Calculated properties

amorphous HfO2 with 6.7 OH per nm², bis(cyclopentadienyl)dimethylhafnium adsorbed on a full inhibitor layer of butanethiol (bound by BuSH + OH* → C4H9S* + H2O; 3.3 per nm²), less one molecule per cell,, 1.19 nm² cell, gas at 10 Pa
functional: transition-state theory on HSE06-D3(BJ)//r2SCAN+rVV10
remark: not checked against measurements; one patch of a glass that a learned potential made; with estimated vibrations
log10 of the equilibrium fractional coverage by the intact molecule, ignoring reactions (250 °C): -6.0

cubic TiN (Fm$\bar{3}$m, #225), isolated [110] nanowire with a diameter of 1.21 nm, made, 36 atoms per repeat, as Ti18N18
functional: r²SCAN
share of the bulk's bonds lost in the ideal cut (bonds of up to 2.54 Å): 17 %
share of undercoordinated atoms in the ideal cut: 50 %